Computed values

Tb5Zn2Sb (space group I4/mcm) was studied in Meep, on r²SCAN, where its wire-grid polarizer extinction ratio at 365 nm equals 21.5 dB and its transmittance of the wire-grid polariser at a wavelength of 365 nm equals 65 %.
Cu2HgSe2SnTe2 (space group C2, #5) was studied in Meep, on r²SCAN+rVV10, where its wire-grid polarizer extinction ratio at 365 nm equals 24.4 dB and its transmittance of the wire-grid polariser at a wavelength of 365 nm equals 67 %.
HTeU (space group P-6m2, #187) was studied in Meep, on r²SCAN, where its wire-grid polarizer extinction ratio at 365 nm equals 18.9 dB and its transmittance of the wire-grid polariser at a wavelength of 365 nm equals 71 %.
cadmium pyrotantalate (Cd2Ta2O7) (space group Fd-3m, #227) was studied in Meep, on r²SCAN with the gap of HSE06, where its wire-grid polarizer extinction ratio at 365 nm equals 0.1 dB and its transmittance of the wire-grid polariser at a wavelength of 365 nm equals 96 %.
Within Meep, on r²SCAN+U with the gap of HSE06, Cu3Ge5K2O14 (space group P-1, #2) is found to have a wire-grid polarizer extinction ratio at 365 nm of 0.0 dB and a transmittance of the wire-grid polariser at a wavelength of 365 nm of 96 %.
Within Meep, on r²SCAN, ordered Hf0.75Zr0.25C (space group Pm-3m, #221) is found to have a wire-grid polarizer extinction ratio at 365 nm of 22.2 dB and a transmittance of the wire-grid polariser at a wavelength of 365 nm of 66 %.
Within Meep, on r²SCAN, Bi3Ca2Pb3 (space group Pmmm, #47) is found to have a wire-grid polarizer extinction ratio at 365 nm of 21.9 dB and a transmittance of the wire-grid polariser at a wavelength of 365 nm of 68 %.
Within an index that was given by hand, Sr2Pd4Sn3 (space group Cmce) (gap: HSE06, wavelength: 365, period: 100, width: 30, height: 150) (remark: with an index that was given by hand) is found to have a wire-grid polarizer extinction ratio at 365 nm of 19.9 dB, a transmittance of the wire-grid polariser at a wavelength of 365 nm of 64 %, a n (film, λ = 365 nm) of 1.90 and a 365 nm k value of the film of 2.10.
Within Meep, on r²SCAN with the gap of HSE06, Cl5FeTl3 (space group I4/mcm, #140) is found to have a wire-grid polarizer extinction ratio at 365 nm of 0.0 dB and a transmittance of the wire-grid polariser at a wavelength of 365 nm of 96 %.
Ag2GeS2Te (space group Imm2, #44) was studied in Meep, on r²SCAN with the gap of HSE06, where its wire-grid polarizer extinction ratio at 365 nm equals 10.5 dB and its transmittance of the wire-grid polariser at a wavelength of 365 nm equals 79 %.
Mn3Pt7 (space group C2/m, #12) was studied in Meep, on r²SCAN, where its wire-grid polarizer extinction ratio at 365 nm equals 31.7 dB and its transmittance of the wire-grid polariser at a wavelength of 365 nm equals 69 %.
BaMg4Si3 (space group P4/mmm, #123) was studied in Meep, on r²SCAN, where its wire-grid polarizer extinction ratio at 365 nm equals 38.0 dB and its transmittance of the wire-grid polariser at a wavelength of 365 nm equals 65 %.
Within Meep, on r²SCAN, Ni2Sc2Tl (space group Cmmm, #65) is found to have a wire-grid polarizer extinction ratio at 365 nm of 30.1 dB and a transmittance of the wire-grid polariser at a wavelength of 365 nm of 66 %.
Hg2Ni2Tm3 (space group Cmmm, #65) was studied in Meep, on r²SCAN+rVV10, where its wire-grid polarizer extinction ratio at 365 nm equals 25.3 dB and its transmittance of the wire-grid polariser at a wavelength of 365 nm equals 66 %.
Within Meep, on r²SCAN+U, monoclinic nickel tungstate (gap: own, wavelength: 365, period: 100, width: 30, height: 150) is found to have a wire-grid polarizer extinction ratio at 365 nm of 3.1 dB and a transmittance of the wire-grid polariser at a wavelength of 365 nm of 92 %.
B2HfNb (space group Amm2, #38) (gap: HSE06, wavelength: 365, period: 100, width: 30, height: 150) was studied in an index that was given by hand (remark: with an index that was given by hand), where its wire-grid polarizer extinction ratio at 365 nm equals 31.5 dB, its transmittance of the wire-grid polariser at a wavelength of 365 nm equals 66 %, its n (film, λ = 365 nm) equals 2.60 and its 365 nm k value of the film equals 2.79.
Within Meep, on r²SCAN+U with the gap of HSE06, La2NiO6Zn (space group P2_1/c, #14) is found to have a wire-grid polarizer extinction ratio at 365 nm of 24.9 dB and a transmittance of the wire-grid polariser at a wavelength of 365 nm of 65 %.
Within Meep, on r²SCAN+rVV10, CrS6Ta3 (space group P6_322, #182) is found to have a wire-grid polarizer extinction ratio at 365 nm of 19.9 dB and a transmittance of the wire-grid polariser at a wavelength of 365 nm of 70 %.
Within Meep, on r²SCAN+rVV10, Ga2Mn (space group P4/mmm, #123) is found to have a wire-grid polarizer extinction ratio at 365 nm of 32.8 dB and a transmittance of the wire-grid polariser at a wavelength of 365 nm of 65 %.
Fe2Rh5Ge (space group Pbam) was studied in Meep, on r²SCAN, where its wire-grid polarizer extinction ratio at 365 nm equals 32.6 dB and its transmittance of the wire-grid polariser at a wavelength of 365 nm equals 69 %.
Within Meep, on r²SCAN, HfSb (space group Cmcm, #63) is found to have a wire-grid polarizer extinction ratio at 365 nm of 33.6 dB and a transmittance of the wire-grid polariser at a wavelength of 365 nm of 64 %.
Within Meep, on r²SCAN with the gap of HSE06, AsSb3Sn2Zn2 (space group C2, #5) is found to have a wire-grid polarizer extinction ratio at 365 nm of 41.7 dB and a transmittance of the wire-grid polariser at a wavelength of 365 nm of 60 %.
HfN5Y4 (space group I4, #79) was studied in Meep, on r²SCAN, where its wire-grid polarizer extinction ratio at 365 nm equals 12.3 dB and its transmittance of the wire-grid polariser at a wavelength of 365 nm equals 75 %.
O9V2Zn4 (space group P2_1, #4) was studied in Meep, on r²SCAN+U with the gap of HSE06, where its wire-grid polarizer extinction ratio at 365 nm equals 0.0 dB and its transmittance of the wire-grid polariser at a wavelength of 365 nm equals 96 %.